{"formula": "O interstitial near the amorphous Al2O3/amorphous InGa3Zn2O8 interface", "case": "0.2 Å from interface 1 in a-InGa3Zn2O8, bonded to 1 O for q = +2 and to 2 Ga + 2 Zn for q = -2", "xc": "HISS", "remark": "one site in one model; a metastable level in HSE06; includes a wider rearrangement of the stack; its depth differs with its charge; the same calculation in HSE06 missed its lab check", "transition level above valence band of amorphous InGa3Zn2O8 (+1/-1) [eV]": 2.46}